| formula | symmetry | method | formation energy per atom [eV/atom] |
|---|---|---|---|
| RhSBr | F-43m | DFT-r2SCAN | -0.60 |
| Sc4Ni2PdCu | R-3m | DFT-r2SCAN | -0.52 |
| Cr2RhN | R3m | DFT-r2SCAN | -0.39 |
| Ag6Zn3Al2 | R-3m | DFT-r2SCAN | -0.02 |
| Hf2NbB6 | P6/mmm | DFT-r2SCAN | -0.96 |
| C23H13Cl2NO | P-1 | r2SCAN+rVV10 | -0.05 |
| La6PtAu2N | P2_1/c | DFT-r2SCAN | -0.92 |
| YbCu2 | P6_3/mmc | DFT-r2SCAN | -0.21 |
| PtZn6Ga12 | R-3 | DFT-r2SCAN | -0.02 |
| C6H5F | P4_32_12 | r2SCAN+rVV10 | -0.20 |
| MoPt12In3 | P4/mmm | DFT-r2SCAN | -0.41 |
| Pd4BBi | C2/c | DFT-r2SCAN | -0.25 |
| HfCrB2 | Amm2 | DFT-r2SCAN | -0.57 |
| Tl4VBr7 | C2/m | r2SCAN+U+rVV10 | -0.95 |
| CsMnSe2 | Immm | r2SCAN+rVV10 | -1.06 |
| EuLuAuTe3 | P21/m | r2SCAN+rVV10 | -1.31 |